Within PET-MAD-S 1.6 (machine-learned potential), a two-dimensional crystal of Bi$_2$Te$_2$Se is found to have a lowest optical-branch frequency at the BZ center (negative for an imaginary mode) of 32.94 1/cm.